Calculated properties

At the harmonic transition-state theory on RPBE//rev-vdW-DF2 level, the reaction Ni(tmeda)Cl2* + Al* → Ni(tmeda)Cl* + AlCl* on Al-terminated Ni2Al3(10-11) (tmeda: tetramethylethylenediamine) (remark: the barrier may be too low, as DFT didn't follow the whole path) shows a log10 of the forward rate constant in site⁻¹ s⁻¹ at 200 °C and unit coverages of 7.3, a log10 of the forward rate constant in site⁻¹ s⁻¹ at 300 °C and unit coverages of 8.2, a log10 of the forward rate constant in site⁻¹ s⁻¹ at 400 °C and unit coverages of 8.9 and a log10(k_rev/s⁻¹) at 300 °C, per site at unit coverages of 1.5.
At the harmonic transition-state theory on rev-vdW-DF2 level, MoO2I2(ads) → MoO2I(ads) + I(ads) on Mo(321) at a CH3 precoverage of 7.2 nm⁻² (1.11 nm² cell) (remark: this method missed its lab check on clean surfaces' barriers; the layer rearranges into a higher form than its reference, and a lower one may exist; the search may have missed a lower arrangement of the layer; no saddle, and the path may rise further; may be too fast, as any rise to the separated fragments isn't counted) shows a log10 k_f(200 °C) in s⁻¹ of 5.1, a log10 k_f(300 °C) in s⁻¹ of 6.3, a log10 k_f(400 °C) in s⁻¹ of 7.2 and a log10 of the reactive sticking coefficient at 300 °C, neglecting site blocking by the layer of 0.0.